First-principles data

## reactant complex of the gas-phase ligand exchange Ru(MeCp)2 + AlCl3 → Ru(MeCp)Cl + Al(MeCp)Cl2, in the singlet electronic state
ωB97X-D3(BJ) results
Al-C internuclear distance for the bond formed in going from reactants to products: 2.20 Å
MBO of the Al–C bond that forms in the reaction: 0.54